DFT results

C10H10O4 (P-1) | r²SCAN+rVV10 | m_h at 7° to [100]: 3.6 m₀ | m_h* (3° from c): 14 m₀
NaDyO2 (I41/amd) | r2SCAN | hole effective mass in the ab plane: 0.66 m₀
Li4Pm3TmTe8 (R-3m) | r²SCAN+rVV10 | hole effective mass in the ab plane: 1.4 m₀ | c-axis hole effective mass: 0.25 m₀
Tl2PbTcCl8 (P-1) | r²SCAN+rVV10 | hole mass 11° off [1−10]: 2.4 m₀ | m_h* (5° from c): 12 m₀ | hole mass 20° off [110]: 17 m₀
MgCo(OH)2Cl2 (P3m1) | r²SCAN+U+rVV10 | hole effective mass in the ab plane: 1.7 m₀
C12H13CdNO6S2 (P21) | r²SCAN+rVV10 | effective hole mass along a direction tilted 2° from the normal to the b–c plane: 1.6 m₀ | m_h* (2° from c): 4.1 m₀ | b-axis hole effective mass: 8.2 m₀
Rb4CdF6 (R-3c) | r2SCAN | hole effective mass in the ab plane: 26 m₀ | c-axis hole effective mass: 26 m₀
RaGaH5 (P21) | r2SCAN | b-axis hole effective mass: 1.1 m₀ | effective hole mass along a direction tilted 16° from the normal to the b–c plane: 1.5 m₀ | m_h* (16° from c): 7.3 m₀
AgPtInO4 (Imma) | r2SCAN | hole effective mass along [100]: 0.80 m₀ | c-axis hole effective mass: 1.6 m₀ | b-axis hole effective mass: 36 m₀
C14H12BrF3O2 (P21) | r²SCAN+rVV10 | hole mass 2° off [101]: 24 m₀ | b-axis hole effective mass: 26 m₀
CsBaRhO3 (C2/m) | r2SCAN | b-axis hole effective mass: 0.58 m₀
CsAgPuS3 (Cmcm) | r²SCAN+rVV10 | c-axis hole effective mass: 0.72 m₀ | hole effective mass along [100]: 3.7 m₀ | b-axis hole effective mass: 22 m₀
Rb2NiCrS4 (Fddd) | r²SCAN+rVV10 | hole effective mass along [100]: 1.1 m₀ | b-axis hole effective mass: 1.9 m₀ | c-axis hole effective mass: 13 m₀
ZrNI (R-3m) | r²SCAN+rVV10 | hole effective mass in the ab plane: 0.63 m₀ | c-axis hole effective mass: 2.5 m₀
Sr3VBr8 (C222) | r²SCAN+U+rVV10 | b-axis hole effective mass: 11 m₀ | hole effective mass along [100]: 16 m₀ | c-axis hole effective mass: 36 m₀
KGdSiS4 (P21) | r²SCAN+rVV10 | b-axis hole effective mass: 0.49 m₀ | hole mass 6° off [10−1]: 6.2 m₀ | hole mass 11° off [101]: 12 m₀